First-principles data

compound & space group & case & functional & remark & result \\
\hline
ScTaO4 & Pnc2 & interstitial Sc & r²SCAN with HSE06 band edges & further charges may be stable & emission width at 300 K (hole capture at charge +2) 0.51 eV \\
LiBeP & P4/nmm & Li on Be's site & DD-RSH-CAM & - & transition level above valence band (0/-1) 0.03 eV; transition level below conduction band (0/-1) 1.90 eV \\